Crystal  Symmetry  Case  Theory  Result
AlZr₄C₂(010) surface  Cmcm  terminated by half a plane of Zr, with Zr beneath  r2SCAN  surface relaxation Δz of the outer Zr atoms (relative to the slab center, outward positive) -0.32 Å
Sr2NBr  R-3m  (10-11) surface, ending in half a plane of Br over Sr  r2SCAN  surface relaxation Δz of the outer Br atoms (relative to the slab center, outward positive) 0.26 Å
Pd3Se  Cmcm  (001) surface, ending in half a plane of Pd over Pd2Se  r2SCAN  surface relaxation Δz of the outer Pd atoms (relative to the slab center, outward positive) -0.34 Å
CrRbI₃(110) surface  C2/c  RbI-terminated, with Rb beneath  r2SCAN+U+rVV10  surface relaxation Δz of the outer Rb atoms (relative to the slab center, outward positive) -0.43 Å; surface relaxation Δz of the outer I atoms (relative to the slab center, outward positive) 0.04 Å
Sc6SiTe5  C2/m  (010) surface, ending in Te over Te and 2 Sc  r2SCAN  surface relaxation Δz of the outer Te atoms (relative to the slab center, outward positive) 0.06 Å
cobalt blue (CoAl₂O₄)  -  (100) slab, terminated by half a plane of Co, with 2 O beneath  r2SCAN+U  surface relaxation Δz of the outer Co atoms (relative to the slab center, outward positive) -0.60 Å
cubic SRO(210) surface  -  terminated by half a plane of SrO, with RuO₂ beneath  r2SCAN  surface relaxation Δz of the outer O atoms (relative to the slab center, outward positive) -0.17 Å; surface relaxation Δz of the outer Sr atoms (relative to the slab center, outward positive) -0.26 Å
RhCuSiS₄(011) surface  Imma  terminated by half a plane of Rh, with Cu beneath  r2SCAN  surface relaxation Δz of the outer Rh atoms (relative to the slab center, outward positive) -0.16 Å